| compound | case | method | remark | aluminum-27 nuclear quadrupole coupling eQV_zz/h [MHz] | Voronoi atomic spin population ρ [electrons] |
|---|---|---|---|---|---|
| wurtzite aluminum nitride | nearest-neighbor Li_Al–Ti_Al pair, charge +1, spin 1, about C1 symmetry, nucleus: Al with 4 N at 1.87 to 1.89 Å, 1.89 Å from the atom with the most spin | DD-PBE0 on HSE06 geometries | the ground state is unsure | 4.02 | -0.001 |